DFT results

Crystal, Symmetry, Method, Formation energy [eV per atom], lab value
Mo2NbTi, Imm2, PET-OMat-S (machine-learned potential), -0.11, -
cubic GeTe, Fm-3m, r2SCAN, 0.00, GeTe (R3m): formation enthalpy -7.8 kcal/mol (298 K)